First-principles data

crystal	space group	case	theory	remark	result
Mg3BeAs2O	No. 123	-	HSE	-	E_form -0.8 eV/atom
Sc3GaAl2N6	No. 156	-	SCAN+rVV10	-	volume per atom 13 Å3/atom
chalcopyrite zinc silicon phosphide	-	uniaxial [100] strain of +0.8%	PET-OMat-S (machine-learned potential)	-	direction-averaged lattice contribution to the thermal conductivity at 300 K 23.81 W m⁻¹ K⁻¹; lattice thermal conductivity perpendicular to the c axis at 300 K 23.83 W m⁻¹ K⁻¹; c-axis lattice thermal conductivity at 300 K 23.78 W m⁻¹ K⁻¹; lattice thermal conductivity (κxx + κyy + κzz)/3 at 300 K with one isotope per element 24.68 W m⁻¹ K⁻¹
MgPt2Al	No. 123	-	r2SCAN+rVV10	-	ρ0λ within the basal plane 14.73 10⁻¹⁶ Ω m²; ρλ figure of merit for c-axis transport 11.17 10⁻¹⁶ Ω m²
VFeRhPt	No. 47	uniaxial [001] strain of -0.5%	r²SCAN	doubtful	volume per atom 14 Å3/atom
AgAsCO	No. 11	-	DSH	-	calculated band-gap energy 2.9 eV
ZrPdNiGe	F-43m	-	r2SCAN+rVV10	-	volume per atom 15 Å3/atom
Ga2B2N3As	No. 8	-	r²SCAN	-	volume per atom 11 Å3/atom
WPt3Zn2	P4/mmm	-	PET-OMat-S (machine-learned potential)	-	C44 78.64 GPa; VRH Poisson's ratio 0.328; aggregate compressional wave velocity VP 4.196 km s⁻¹; polycrystalline transverse sound velocity 2.125 km s⁻¹; ΘD (elastic) 287.6 K
Ti2N2O	No. 139	-	r²SCAN	doubtful	electron effective mass 0.31 mₑ
Cs3KLi2P2	No. 6	+3.38% shear deformation between [001] and [010]	r2SCAN+D4	-	lowest optical phonon frequency at Γ (imaginary shown as negative) 38.83 cm⁻¹; mean high-frequency relative permittivity 5.480; mean long-wavelength refractive index 2.341
Mg2La3In	Cmmm	-	r²SCAN	-	E_form -0.3 eV/atom